Formula & Space group & Theory & Result \\
\hline
Eu2Pt3Si5 & Ibam & r2SCAN meta-GGA & Eu-5d N(EF) per eV per Eu atom 0.29; Eu-4f N(EF) per eV per Eu atom 0.97; Pt-5d N(EF) per eV per Pt atom 0.14; Si-3p N(EF) per eV per Si atom 0.18 \\
Cu4Zr3 & I4/mmm & r2SCAN meta-GGA & Zr-4d N(EF) per eV per Zr atom 0.58; Cu-3d N(EF) per eV per Cu atom 0.049 \\
CaF2SbSr & I4mm & r2SCAN meta-GGA & Sr-4d N(EF) per eV per Sr atom 0.067; Ca-3d N(EF) per eV per Ca atom 0.060; Sb-5s N(EF) per eV per Sb atom 0.017; Sb-5p N(EF) per eV per Sb atom 0.54; F-2p N(EF) per eV per F atom 0.002 \\
AlAu4YZn2 & R-3m & r2SCAN meta-GGA & Y-4d N(EF) per eV per Y atom 0.75; Au-5d N(EF) per eV per Au atom 0.071; Zn-3d N(EF) per eV per Zn atom 0.006; Al-3p N(EF) per eV per Al atom 0.37 \\